[HSEsol] AlIn2N3 in Cmc21, #36: net magnetic moment = 0.0 μB per atom
[Boltzmann equation in r2SCAN+rVV10] YTlP2Se6 in P21, #4: share of the lattice thermal conductivity that is tunnelling between modes at 300 K by the Boltzmann equation in r2SCAN = 14.73 %, ratio of the best direction's lattice thermal conductivity to the worst's at 300 K by the Boltzmann equation in r2SCAN = 1.79, lattice thermal conductivity in its worst direction at 300 K by the Boltzmann equation in r2SCAN = 0.48 W/(m K), mean width of the phonons, as a share of their frequency, at 300 K by the Boltzmann equation in r2SCAN = 2.24 %, mean lattice thermal conductivity at 300 K by the Boltzmann equation in r2SCAN = 0.72 W/(m K)
[r²SCAN] PrCaSi3 in Cmcm, #63: formation energy = -0.6 eV per atom
[r2SCAN, quasi-harmonic to first order] D022 Pd3Nb: mean linear thermal expansion at 300 K by r2SCAN = 9.8 10⁻⁶/K, mean linear thermal expansion from 300 to 1000 K by r2SCAN = 10.2 10⁻⁶/K, mean Grüneisen parameter at 300 K by r2SCAN = 2.40, thermal pressure coefficient at 300 K by r2SCAN = 6.29 MPa/K
[linear response in r2SCAN] Th3P4-type La3S4: electron-phonon coupling λ in r2SCAN = 1.61
[r²SCAN] rh-In2O3: electronic permittivity by r2SCAN = 4.47 [expt.: In2O3 (Ia-3): electronic permittivity = 4.08 (single crystal)]
[r²SCAN] Sc5SiS4 in I4/m, #87: formation energy = -1.9 eV per atom
[r²SCAN] A15 Ti3Ir in Pm-3n: calculated band gap = 0.0 eV [expt.: band gap = 0 eV (A15, a metal, no gap)]
[Meep, on r2SCAN] Ba2N in R-3m: wire-grid extinction ratio at 365 nm = 14.2 dB, wire-grid transmittance at 365 nm = 63 %
[r2SCAN, of the electrons alone, at long wavelengths] Cs2Hg3I8 in Cm: birefringence = 0.068, refractive index = 2.059
[r²SCAN] Ni3Hf3Sb4 in I-43d, #220: static dielectric constant = 44
[r2SCANh, of the electrons alone, at long wavelengths] luzonite-type In0.25Ga0.75P: birefringence = 0.000, refractive index = 3.002
[r2SCAN+rVV10] CuAg2SbSe4 in I-4, #82: net magnetic moment = 0.0 μB per atom
[r²SCAN] Ca3TlN in Pm-3m: volume = 24 Å³ per atom
[Boltzmann equation in r2SCAN] AgGaTeS in Cc: share of the lattice thermal conductivity that is tunnelling between modes at 300 K by the Boltzmann equation in r2SCAN = 9.00 %, ratio of the best direction's lattice thermal conductivity to the worst's at 300 K by the Boltzmann equation in r2SCAN = 1.35, lattice thermal conductivity in its worst direction at 300 K by the Boltzmann equation in r2SCAN = 0.89 W/(m K), mean width of the phonons, as a share of their frequency, at 300 K by the Boltzmann equation in r2SCAN = 3.60 %, mean lattice thermal conductivity in r2SCAN at 300 K = 1.02 W/(m K)
[r2SCAN+U] V3ZnO8 in Iba2, #45 (remark: the magnetic order is undecided): largest atomic moment = 0.70 μB, magnetisation = 0.08 T, lead of parallel spins over the best other order = 0.0 meV per magnetic atom
[r²SCAN] Ho3N2Se in P63/mmc, #194: product of λ and the phonons' mean square energy in r2SCAN, with any correction for spin-orbit coupling = 274 meV², logarithmic mean energy of the phonons that couple = 24.3 meV
[r²SCAN] Pr2Ca in P63/mmc, #194 (remark: 4f moments left out): net magnetic moment = 0.1 μB per atom
[r²SCAN] HfLa6O12 in R-3, #148: volume = 16 Å³ per atom
[Boltzmann equation in r2SCAN] CuZn3InS5 in C2221, temperature: 300: mean lattice thermal conductivity at 300 K by the Boltzmann equation in r2SCAN = 12.00 W/(m K), lattice thermal conductivity in its worst direction at 300 K by the Boltzmann equation in r2SCAN = 10.77 W/(m K), ratio of the best direction's lattice thermal conductivity to the worst's at 300 K by the Boltzmann equation in r2SCAN = 1.21, mean width of the phonons, as a share of their frequency, in r2SCAN at 300 K = 1.7 %
[r2SCAN, from the optical spectrum] In5Pu in Cmmm, #65: plasma energy of the free electrons = 3.32 eV
[r²SCAN] Ni4CaO8 in R-3m, #166: formation energy = -1.4 eV per atom
[r2SCAN+U with independent particles and r2SCAN+U's gap, where absorption reaches 1 per μm] SnMnLiO4 in Imma, #74 (remark: by direct transitions alone, 0.16 eV above the indirect gap): photon energy at which absorption reaches 1 per μm = 1.61 eV
[HSE] Li2EuGeSe4 in I-42m, temperature: 300 (remark: without scattering by spins): lattice thermal conductivity in its best direction at 300 K by the Boltzmann equation in HSE06 = 1.85 W/(m K), mean lattice thermal conductivity with one isotope of each element at 300 K by the Boltzmann equation in HSE06 = 1.74 W/(m K), lattice thermal conductivity along a at 300 K by the Boltzmann equation in HSE06 = 1.85 W/(m K), lattice thermal conductivity along b at 300 K by the Boltzmann equation in HSE06 = 1.85 W/(m K), lattice thermal conductivity along c at 300 K by the Boltzmann equation in HSE06 = 1.41 W/(m K)